{"formula": "RuCoNiSi6", "sg": "P3m1", "xc": "PBE", "density of states within about 0.2 eV of the Fermi level [states/eV per atom]": 0.376}
{"formula": "Nb2Ti2CN3", "sg": "Cmmm", "case": "-2.25% uniaxial strain along [001], other dimensions held", "xc": "PBE", "density of states within about 0.2 eV of the Fermi level [states/eV per atom]": 0.395, "energy relative to the unstrained cell [meV/atom]": 8.759, "uniaxial stress, positive in tension [GPa]": -12.30}
{"formula": "Nb2Se3Te", "sg": "P3m1", "case": "+1% biaxial strain in the (0001) plane", "xc": "PBE+D3(BJ)", "density of states within about 0.2 eV of the Fermi level [states/eV per atom]": 0.910, "energy relative to the unstrained cell [meV/atom]": 2.180, "mean in-plane stress, positive in tension [GPa]": 1.677}
{"formula": "Mn₅FeSn₂", "sg": "Amm2", "xc": "r2SCAN+rVV10", "density of states within about 0.2 eV of the Fermi level [states/eV per atom]": 0.552, "spin polarisation near the Fermi level [%]": -30.99, "largest spin moment on one atom [μB]": 3.745}